DFT results

NaCu(SO4)F in C2/c / HSE / theoretical band gap: 4.35 eV
orthorhombic LaRhO3 / HSE / theoretical band gap: 2.13 eV [observed: band gap = 1.6 eV (perovskite, approximate value)]
BaMoAgP3 in Pm / r²SCAN / theoretical band gap: 0.00 eV
Ba8Zr8O23 in P4/mmm, non-spin-polarized / r²SCAN / theoretical band gap: 0.20 eV